We ran phonons alone in r2SCAN, at 300 K on Ag6As2Ba in P4/mmm and found that its electron MFP at 300 K from r²SCAN is 6.8 nm. We ran phonons alone in r2SCAN, at 300 K on B4NbV in P6/mmm and found that its electron MFP at 300 K from r²SCAN is 7.3 nm. When Li2Pd in P-3m1 is calculated with phonons alone in r2SCAN, at 300 K, the electron MFP at 300 K from r²SCAN is 23.4 nm. When As2CuPtSr2 in P-6m2 is calculated with phonons alone in r2SCAN, at 300 K, the electron MFP at 300 K from r²SCAN is 7.1 nm. When ZrAs2 in Pnma is calculated with phonons alone in r2SCAN, at 300 K, the electron MFP at 300 K from r²SCAN is 15.6 nm. We ran phonons alone in r2SCAN, at 300 K on gamma-ZrH in P42/mmc and found that its electron MFP at 300 K from r²SCAN is 6.0 nm. When BeLiPt2 in Fm-3m is calculated with phonons alone in r2SCAN, at 300 K, the electron MFP at 300 K from r²SCAN is 38.5 nm. We ran phonons alone in r2SCAN, at 300 K on BRh3Th in Pm-3m and found that its electron MFP at 300 K from r²SCAN is 68.7 nm. When CdPRb6 in P3m1 is calculated with phonons alone in r2SCAN, at 300 K, the electron MFP at 300 K from r²SCAN is 41.3 nm. When LiNiSn in P63/mmc is calculated with phonons alone in r2SCAN, at 300 K, the electron MFP at 300 K from r²SCAN is 10.8 nm. When LiPt2Zn in P4/mmm is calculated with phonons alone in r2SCAN, at 300 K, the electron MFP at 300 K from r²SCAN is 20.0 nm. When BPt3Sm in P4mm is calculated with phonons alone in r2SCAN, at 300 K, the electron MFP at 300 K from r²SCAN is 33.4 nm. When Ir3Th in Pm-3m is calculated with phonons alone in r2SCAN, at 300 K, the electron MFP at 300 K from r²SCAN is 11.6 nm. We ran phonons alone in r2SCAN, at 300 K on B2PTiV in P3m1 and found that its electron MFP at 300 K from r²SCAN is 18.2 nm. We ran phonons alone in r2SCAN, at 300 K on BaSrPt2C6 in P6mm and found that its electron MFP at 300 K from r²SCAN is 34.1 nm. We ran phonons alone in r2SCAN, at 300 K on Cu2Li2Pd in R-3m and found that its electron MFP at 300 K from r²SCAN is 19.4 nm. We ran phonons alone in r2SCAN, at 300 K on LuGaAl2 in P4/mmm and found that its electron MFP at 300 K from r²SCAN is 14.0 nm. When Ga2Zr in Imma is calculated with phonons alone in r2SCAN, at 300 K, the electron MFP at 300 K from r²SCAN is 22.3 nm. When B4LuTh in P6/mmm is calculated with phonons alone in r2SCAN, at 300 K, the electron MFP at 300 K from r²SCAN is 12.4 nm. We ran phonons alone in r2SCAN, at 300 K on B4Nb3 in Immm and found that its electron MFP at 300 K from r²SCAN is 11.4 nm. We ran phonons alone in r2SCAN, at 300 K on CTi2Zn in R-3m and found that its electron MFP at 300 K from r²SCAN is 5.1 nm. We ran phonons alone in r2SCAN, at 300 K on AlBe2Cu2Y in Cmmm and found that its electron MFP at 300 K from r²SCAN is 8.3 nm. We ran phonons alone in r2SCAN, at 300 K on hafnium monohydride in P42/mmc and found that its electron MFP at 300 K from r²SCAN is 6.6 nm. When Rh3Tc in R-3m is calculated with phonons alone in r2SCAN, at 300 K, the electron MFP at 300 K from r²SCAN is 5.0 nm.